Computed values

According to r2SCAN meta-GGA, Sr$_{5}$Ag$_{2}$Au in I4/mcm, #140 has a d$_{NN}$(Ag–Ag) of 2.78 Å, a NN Sr–Ag separation of 3.31 Å and a NN Sr–Au separation of 3.49 Å.
At the r2SCAN meta-GGA level, tetragonal ZrO$_{2}$ shows an elastic tensor component C$_{11}$ of 375 GPa, an elastic tensor component C$_{12}$ of 228 GPa, an elastic tensor component C$_{13}$ of 63.4 GPa, an elastic tensor component C$_{33}$ of 299 GPa, an elastic tensor component C$_{44}$ of 26.9 GPa and an elastic tensor component C$_{66}$ of 171 GPa.
According to r2SCAN+rVV10, Y$_{6}$Bi$_{3}$As$_{2}$Te in C2/m, #12 has an average volume per atom of 28.4 Å³ per atom.
According to r2SCAN meta-GGA, SrLaSi$_{2}$ in Cmcm, #63 has a total magnetic moment per atom of 0.00 μ_B/atom.
According to r2SCAN+rVV10, Ba2ThMg2Bi4 in C2/m has a Bi 6s-band center vs. VBM (occupied states) of -10.58 eV, a number of 6p electrons per bismuth atom in filled states of 4.5 and a Bi 6p-band center vs. VBM (occupied states) of -2.07 eV.
At the r2SCAN+rVV10 level, TlAlOS in Pca2$_{1}$, #29 shows a formation energy per atom of -1.79 eV per atom.
According to r2SCAN+U, Ba3FeRu2O9 in P63mc has a largest local spin moment inside an integration sphere of 3.84 μ_B, an average spin splitting in the highest 1 eV of occupied states of 0.001 eV, an avg. spin splitting (CBM to CBM + 1 eV) of 0.002 eV, a maximum spin polarisation of the current of 0.0 % and an E(best non-AM order) − E(best AM order) of 12 meV per magnetic atom.
At the r2SCAN meta-GGA level, Ba$_{8}$Ag$_{2}$As in Cm, #8 shows a computed E$_{g}$ of 0.00 eV.
According to r2SCAN meta-GGA, MgPd$_{15}$In$_{4}$ in P4/mmm, #123 has a D(E$_{F}$) of 0.77 per eV per atom.
According to r2SCAN meta-GGA, RhBi in Pnma, #62 has an interband contribution to ε$_{2}$ at 0.5 eV of 44, an interband contribution to ε$_{2}$ at 0.75 eV of 42, an interband contribution to ε$_{2}$ at 1 eV of 31, an interband contribution to ε$_{2}$ at 1.25 eV of 29, an interband contribution to ε$_{2}$ at 1.5 eV of 31 and an interband contribution to ε$_{2}$ at 2 eV of 19.
At the HSE06 hybrid DFT level, SmPSe$_{4}$ in P$\bar{1}$, #2 (remark: 4f levels left out) shows a computed E$_{g}$ of 2.01 eV.
At the r2SCAN meta-GGA level, K$_{3}$Na(SO$_{3}$)$_{2}$ in P$\bar{3}$m1, #164 shows a number of 3p electrons per potassium atom in filled states of 6.0, a K 3p-band center vs. VBM (occupied states) of -12.24 eV, a number of 3p electrons per sulfur atom in filled states of 2.1, a S 3p-band center vs. VBM (occupied states) of -5.18 eV, a number of 2p electrons per oxygen atom in filled states of 5.0 and an O 2p-band center vs. VBM (occupied states) of -3.14 eV.
At the r2SCAN+rVV10 level, C14H8Cl5O3PS in P-1 shows an energy separation between the two highest valence bands of 0.00 eV.
According to r2SCAN+rVV10, Rb$_{2}$PdSnBr$_{6}$ in Fm$\bar{3}$m, #225 has a DOS at E$_{F}$ with SOC of 0.19 per eV per atom.
According to r2SCAN+U, RaFeO$_{3}$ in R3m, #160 has a total magnetic moment per atom of 0.00 μ_B/atom.
According to r2SCAN+U shifted to the HSE06 gap, Cs3CrO4 in C2 has a computed blueshift of the absorption onset from the bandgap of 0.11 eV, a direct optical absorption onset E$_{onset}$ at 10 μm⁻¹ of 4.10 eV, an α at 589 nm (direct transitions only) of 0.00 per μm and a η$_{max}$ of an ideal 0.5 μm thick solar cell (direct transitions only) of 5.2 %.
At the r2SCAN meta-GGA level, CuMg$_{2}$GaSe$_{4}$ in I$\bar{4}$2m, #121 shows an elastic tensor component C$_{11}$ of 74.3 GPa, an elastic tensor component C$_{12}$ of 48.7 GPa, an elastic tensor component C$_{13}$ of 48.3 GPa, an elastic tensor component C$_{33}$ of 79.2 GPa, an elastic tensor component C$_{44}$ of 28.9 GPa and an elastic tensor component C$_{66}$ of 34.0 GPa.
According to r2SCAN meta-GGA, O3-type NaCrS$_{2}$ has an electron band mass of 0.76 mₑ.
According to r2SCAN meta-GGA, Y2Pd3AuSi4 in P-4m2 has a ⟨V$_{Bader}$⟩(Y) of 15.4 Å³, a ⟨V$_{Bader}$⟩(Pd) of 20.6 Å³, a ⟨V$_{Bader}$⟩(Au) of 22.2 Å³ and a ⟨V$_{Bader}$⟩(Si) of 14.8 Å³.
According to r2SCAN meta-GGA, Sr$_{3}$Co$_{2}$Sn$_{7}$ in Cmmm, #65 has an average volume per atom of 25.6 Å³ per atom.
At the r2SCAN+rVV10 level, C8H14N4O in P-1 shows a hull distance of 202 meV/atom, an E$_{coh}$ of 4.45 eV per atom and a density of 1.34 g/cm3.
At the r2SCAN meta-GGA level, YCu$_{3}$S$_{3}$ in R$\bar{3}$, #148 shows a V$_{zz}$(S) of 0.89 ×10²¹ V/m², an EFG asymmetry parameter η at the S site of 0.38, a S quadrupolar coupling magnitude of 1.49 MHz and a frequency of the uppermost S NQR line of 0.763 MHz.
According to r2SCAN+rVV10, Cs2TlCuBr4 in Cmcm has a hull distance of 123 meV/atom, an E$_{coh}$ of 2.99 eV per atom, a density of 3.86 g/cm3 and a formation enthalpy with spin-orbit coupling of -1.219 eV per atom.
At the r2SCAN meta-GGA level, La$_{2}$MgO$_{4}$ in Cmce, #64 shows a ⟨V$_{Bader}$⟩(La) of 18.3 Å³, a ⟨V$_{Bader}$⟩(Mg) of 4.3 Å³ and a ⟨V$_{Bader}$⟩(O) of 13.8 Å³.
According to r2SCAN meta-GGA, BaAu$_{2}$Ge$_{2}$ in I4/mmm, #139 has a Ba 5d projected DOS at the Fermi level (states/eV per Ba atom) of 0.40, an Au 5d projected DOS at the Fermi level (states/eV per Au atom) of 0.11, a Ge 4s projected DOS at the Fermi level (states/eV per Ge atom) of 0.045 and a Ge 4p projected DOS at the Fermi level (states/eV per Ge atom) of 0.42.
According to r2SCAN meta-GGA, Pd$_{5}$SnTe in P4/mmm, #123 has a number of 5s electrons per tellurium atom in filled states of 1.7, a DOS-weighted average of E − E$_{F}$ over occupied Te 5s states of -13.01 eV, a number of 5p electrons per tellurium atom in filled states of 4.1 and a DOS-weighted average of E − E$_{F}$ over occupied Te 5p states of -5.00 eV.
According to r2SCAN+rVV10, Tl$_{2}$AgHg$_{2}$Br$_{8}$ in C2/m, #12 has a DOS-weighted average of E − E$_{F}$ over occupied Hg 5d states of -6.80 eV, a number of 4p electrons per bromine atom in filled states of 5.4 and a DOS-weighted average of E − E$_{F}$ over occupied Br 4p states of -2.53 eV.
At the r2SCAN meta-GGA level, CrPt$_{6}$Sn in P4/mmm, #123 shows a width of the energy range where the principal components of Re ε differ in sign of 0.00 eV and an interband ε$_{2}$ averaged over 800–2500 nm of 36.
According to r2SCAN+rVV10, TlPdSe in C2/m, #12 has a real part ε$_{1}$ of the complex permittivity for 633 nm light of 8.1 and an ε$_{2}$ at 633 nm of 20.
According to r2SCAN+rVV10 shifted to the HSE06 gap, CaPdCl$_{6}$ in P$\bar{3}$1c, #163 has a n(E ⊥ c) at 589 nm of 2.30 and a real part of the refractive index for E ∥ c at 589 nm of 2.35.
At the r2SCAN meta-GGA level, Ba5SrPt3 in P2/m shows a NN Sr–Pt separation of 3.07 Å and a NN Ba–Pt separation of 3.12 Å.
At the r2SCAN+rVV10 level, Sb$_{2}$S$_{3}$ in P$\bar{1}$, #2 shows an effective mass of holes at an angle of 14° to [111] of 0.92 mₑ, an effective mass of holes at an angle of 7° to [1$\bar{1}$1] of 1.2 mₑ and an effective mass of holes at an angle of 22° to [10$\bar{1}$] of 3.2 mₑ.